RhSrKF6 [P312, trigonal], +1% (11-20) biaxial strain by DFT-PBEsol (remark: without LO-TO splitting) => ω_max(Γ) 520 cm^-1